According to DFT-LDA, selenium-site chlorine in Ag1 Al1 Se4 Sn1 in No. 82 (1 in 20) has a total magnetic moment per cell of 0.982 μ_B and a largest single-site spin moment (m_max) of 0.346 μ_B.

At the BEEF-vdW level, germanium-site phosphorus in γ-Mg2GeO4 (1 in 8) (remark: doubtful) shows a total magnetic moment per cell of 0.374 μ_B and a largest single-site spin moment (m_max) of 0.017 μ_B.

At the r2SCAN+D3(BJ)-ATM level, scandium-site hafnium in Na1 P2 S6 Sc1 in No. 43 (1 in 4) shows a total magnetic moment per cell of 1 μ_B and a largest single-site spin moment (m_max) of 0.360 μ_B.

According to GGA-PBEsol, magnesium-site silver in Bi2 Cs2 Mg1 Sr1 in No. 115 (1 in 4) (remark: doubtful: the moment doesn't fit the electron count, so bands are partly filled on this k-mesh) has a total magnetic moment per cell of 0.724 μ_B and a largest single-site spin moment (m_max) of 0.075 μ_B.

At the r²SCAN level, fluorine-site sulfur in elpasolite Cs2KCuF6 (1 in 24) shows a total magnetic moment per cell of 9 μ_B and a largest single-site spin moment (m_max) of 1.223 μ_B.

At the optB88-vdW level, molybdenum-site tungsten in lacunar spinel Mo4GaS8 in No. 216 (25% W) (remark: doubtful: the smearing may have much effect on the result) shows a total magnetic moment per cell of 0.000 μ_B and a largest single-site spin moment (m_max) of 0.001 μ_B.

According to optPBE-vdW, Cr substituting for Sn in La2Sn2O7 in Fd-3m (1 in 8) has a total magnetic moment per cell of 2 μ_B and a largest single-site spin moment (m_max) of 1.918 μ_B.

According to r2SCAN+rVV10, sulfur-site chlorine (site 1 of 4) in Cr5 Cs1 S8 in No. 12 (6.25% Cl) (remark: not the ground state) has a total magnetic moment per cell of 31 μ_B and a largest single-site spin moment (m_max) of 3.066 μ_B.